{"compound": "O_i in an m-ZrO2(010) stack between TiN(001) electrodes with 5.5 O/nm² in excess", "system": "8.1 Å from the electrode's outer plane at interface 1, in the monoclinic ZrO2, 9.2×10¹³ per cm²", "method": "LAK", "remark": "one site in one model", "defect charge state in electronic equilibrium with the electrode [e]": -2, "Bader electron transfer from the defect to the electrode": -0.71, "charge state of the O atom by Bader charge partitioning [e]": -1.30}
{"compound": "La_Zr in TiN(111)/o-Hf0.5Zr0.5O2/TiN(111) (O excess of 5.6 nm⁻²)", "system": "5.2 Å from the electrode's outer plane at interface 1, in the orthorhombic Hf0.5Zr0.5O2, at a site bonded to 7 O, 6.3×10¹³ per cm²", "method": "hybrid DFT (HSE06)", "remark": "one site in one model; run without spin", "defect charge state in electronic equilibrium with the electrode [e]": -1, "Bader electron transfer from the defect to the electrode": -0.45, "distance from the La atom to its nearest bonded neighbour, O [Å]": 2.3, "charge state of the La atom by Bader charge partitioning [e]": 2.12}
{"compound": "La-for-Hf substitution in a monoclinic HfO2(010) stack with TiN(001) electrodes on both sides", "system": "4.5 Å from the electrode's outer plane at interface 1, in the monoclinic HfO2, at a site bonded to 6 O, 9.4×10¹³ per cm²", "method": "hybrid DFT (HSE06)", "remark": "one site in one model; the defect moves or rebonds away from this site", "defect charge state in electronic equilibrium with the electrode [e]": -1, "Bader electron transfer from the defect to the electrode": -0.51, "distance from the La atom to its nearest bonded neighbour, O [Å]": 2.28, "charge state of the La atom by Bader charge partitioning [e]": 2.26}
{"compound": "F_O substitution in the TiN(001)/amorphous Ta2O5/TiN(001) sandwich containing 5.2 extra O per nm²", "system": "10.6 Å from the electrode's outer plane at interface 1, in the amorphous Ta2O5, at a site bonded to 2 Ta, 8.6×10¹³ per cm²", "method": "hybrid DFT (HSE06)", "remark": "one site in one model", "defect charge state in electronic equilibrium with the electrode [e]": 1, "Bader electron transfer from the defect to the electrode": 0.28, "distance from the F atom to its nearest bonded neighbour, Ta [Å]": 2.14, "charge state of the F atom by Bader charge partitioning [e]": -0.78}
{"compound": "an O vacancy in a stack of amorphous Al2O3 between W(110) electrodes", "system": "7.2 Å from the electrode's outer plane at interface 1, in the amorphous Al2O3, at a site bonded to 3 Al, 8.8×10¹³ per cm²", "method": "DFT (r2SCAN)", "remark": "one site in one model", "defect charge state in electronic equilibrium with the electrode [e]": 0.00, "shortest distance across the vacancy, Al-Al [Å]": 2.74}
{"compound": "an O vacancy in a stack of amorphous HfO2 between Ru(0001) electrodes", "system": "5.5 Å from the electrode's outer plane at interface 1, in the amorphous HfO2, at a site bonded to 3 Hf, 10.5×10¹³ per cm²", "method": "LAK", "remark": "one site in one model; the defect moves or rebonds away from this site; includes another atom's leaving its site", "defect charge state in electronic equilibrium with the electrode [e]": 2, "Bader electron transfer from the defect to the electrode": 0.84}
{"compound": "La-substituted Hf site in an a-HfO2 stack with W(110) electrodes on both sides and 6.2 more O per square nanometre", "system": "9.1 Å from the electrode's outer plane at interface 2, in the amorphous HfO2, at a site bonded to 7 O, 8.8×10¹³ per cm²", "method": "DFT (r2SCAN)", "remark": "one site in one model", "defect charge state in electronic equilibrium with the electrode [e]": -1, "Bader electron transfer from the defect to the electrode": -0.37, "charge state of the La atom by Bader charge partitioning [e]": 2.15, "distance from the La atom to its nearest bonded neighbour, O [Å]": 2.28}
{"compound": "vacancy on an O site in an W(110)/a-SiO2/W(110) stack enriched by 1.8 O atoms per square nanometre", "system": "5.7 Å from the electrode's outer plane at interface 1, in the amorphous SiO2, at a site bonded to 2 Si, 8.8×10¹³ per cm²", "method": "hybrid DFT (HSE06)", "remark": "one site in one model", "defect charge state in electronic equilibrium with the electrode [e]": 0.00, "Bader electron transfer from the defect to the electrode": 0.01, "shortest distance across the vacancy, Si-Si [Å]": 2.35}